the second transition state in the aqueous cleavage of the Sc-O bond of Sc(OH)2(H2O)-OSi(OH)3 (a cluster model of a silicate of Sc) by F⁻, 3 further explicit waters, etchant at 1 mol/L, a path on which the metal first binds the new group; at this point: 2 H transfers by B3LYP-D4/C-PCM -> Sc–O(leaving group) distance 2.260 Å, magnitude of the imaginary vibrational frequency 919 cm⁻¹
the third transition state in the aqueous cleavage of the Sc-O bond of ScCl2(H2O)-OSc(OH)2(H2O) (a cluster model of Sc2O3) by H2O2 (keeping its O-O bond), 3 further explicit waters, etchant at 1 mol/L, a path on which the metal first binds the new group; at this point: Sc-O forms, Sc-O breaks and H transfer by B3LYP-D4/C-PCM -> Sc–O(leaving group) distance 2.854 Å, magnitude of the imaginary vibrational frequency 98 cm⁻¹, interatomic distance r(Sc-O) for the developing bond 2.218 Å, bond angle between the attacking and departing groups 56 °
first transition state for Sc-O bond cleavage by HF with H3O⁺ in the Sc2O3 cluster model ScCl2(H2O)-OSc(OH)2(H2O) in water, 3 further explicit waters, etchant at 1 mol/L, its parts already together, a path on which the metal first binds the new group; at this point: Sc-F forms by B3LYP-D4/C-PCM -> Sc–O(leaving group) distance 2.086 Å, magnitude of the imaginary vibrational frequency 125 cm⁻¹, interatomic distance r(Sc-F) for the developing bond 2.687 Å, bond angle between the attacking and departing groups 80 °